Computed values

Crystal	Symmetry	System	Method	Remark	Result
FeIrPt6	C2/m	-	BLYP	-	density of states within about 0.4 eV of the Fermi level 0.943 states/eV per atom; spin polarisation near the Fermi level 2.14 %; largest spin moment on one atom 3.120 μB
Ir7SbSi10	P1	far pair	SCAN+rVV10	doubtful: it includes the strain energy of another functional's geometry	interaction energy of the pair (negative for attraction) -0.339 eV
BaTa5O8	P4/m	neutral O vacancy (site 2 of 2), 28-atom supercell, elemental reference states	SevenNet-l3i5 (machine-learned potential)	-	formation energy 6.00 eV
Ca4AuBi3	P4/mmm	Ag-for-Au substitution, 1 out of 4	HSE06 hybrid DFT	-	substitution energy 0.84 eV
KScTl2I6	R3	neutral Tl vacancy (site 1 of 2), 30-site supercell	optB88-vdW	doubtful: the moment doesn't fit the electron count, so bands are partly filled on this k-mesh	net spin moment of the cell 0.847 μB; largest spin moment on one atom 0.142 μB
LaFe2	Fd-3m	neutral La vacancy, Fe-rich case, periodic cell with 24 atoms	HSE06 hybrid DFT	doubtful: it includes the strain energy of another functional's geometry	formation energy 1.18 eV
SrAg6F8	R-3	O-for-F substitution (7-fold site), 1 out of 24	r2SCAN meta-GGA	-	substitution energy 2.65 eV
Y6CoI10	P-1	-	Hartree-Fock	-	largest spin moment on one atom 2.587 μB
FeAsO4 (ferric arsenate)	Pmn21	(100) facet, film 5.8 angstroms in thickness	DFT (PBEsol)	not the ground state	ionization potential 6.71 eV
SnGe2Si4C3	Cm	-	HSE06 hybrid DFT	doubtful: it includes the strain energy of another functional's geometry	formation energy 0.32 eV per atom
Ti2Cl3I3	P-62m	Te substituting for I, 1 in 9	HSE06+D3(BJ)	-	calculated gap between filled and empty levels 0.000 eV
Hf8C3N3S2	P-3m1	-	r2SCAN+D3(BJ)	-	density of states within about 0.4 eV of the Fermi level 0.272 states/eV per atom
MgRuCoSi	F-43m	(110) surface, 12.3 Å film	r2SCAN meta-GGA	-	surface energy 1.91 J/m²
NbPtCu (11-20)	P-6m2	film 6.5 angstroms in thickness	r2SCAN meta-GGA	-	work function 4.78 eV
ZrSn4S2Se8	P3m1	neutral Se vacancy (site 1 of 8), 45-atom cell	r2SCAN+D3(BJ)	-	mean outward shift of the defect site's first shell of neighbours 0.059 Å; largest shift of a host atom 0.586 Å
Ti5P3	P63/mcm	neutral Ti vacancy (5-fold site), 32-atom cell, P-rich	TM	doubtful: it includes the strain energy of another functional's geometry	formation energy 0.65 eV
U2Ir2Sn	P4/mbm	-	N12	-	calculated band gap 0.00 eV
Co2AuCuSn4 (10-10)	P-3m1	film 10.5 angstroms in thickness	r2SCAN+SOC	-	work function 4.42 eV
In3Ga5P8	Amm2	neutral P vacancy (site 2 of 5), 32-site supercell	r2SCAN meta-GGA	-	net spin moment of the cell 0.937 μB; largest spin moment on one atom 0.099 μB
Ba2Sr8Mg	P4/mmm	neutral Ba vacancy, 33-site supercell	r2SCAN meta-GGA	-	density of states within about 0.4 eV of the Fermi level 1.414 states/eV per atom
FeW3 (110)	Fm-3m	film 4.4 angstroms in thickness	PET-OMat-S (machine-learned potential)	-	surface energy 2.62 J/m²
La3NTe3	C2/m	-	PBEsol+D3(BJ)	doubtful: it includes the strain energy of another functional's geometry	formation energy -1.56 eV per atom
PtPd4 (110)	I4/m	film 13.0 angstroms in thickness	HSE12s	-	density of states within about 0.2 eV of the Fermi level 1.187 states/eV per atom
Sc2Zn2Sn	-	(100) thin film, ~10 Å thick, indexed on the ordered crystal's axes, outermost Sc replaced by Hf	DFT (PBEsol)	-	work function 4.00 eV